DFT results

Crystal, Symmetry, Case, Theory, Remark, Highest phonon wavenumber at q = 0 (without LO–TO splitting) [cm-1]
potassium hexafluoroantimonate(V), R-3, at the lattice parameters of KUF6, DFT-HSE06, without LO-TO splitting, 642
Al5 Fe4 Ni1, P4/mmm, -, EAM (force field), without LO-TO splitting, 281
BaCaBi, P4/nmm, -, PBEsol+D3(BJ), without LO-TO splitting, 207
Ti6CO2, P-31m, -, PET-MAD-S 1.6 (machine-learned potential), without LO-TO splitting, 584
Ag1 Co1 Sn6, R-3, -, PET-OMat-S (machine-learned potential), without LO-TO splitting, 235
C2 Ge3 Pb1, P3m1, -, PET-OMat-S (machine-learned potential), without LO-TO splitting, 641
Ge1 N1 Zr3, Cmcm, -, DFT-PBEsol, without LO-TO splitting, 560
MoTlO4, Cmmm, -, MACE-MPA-0 (machine-learned potential), without LO-TO splitting, 721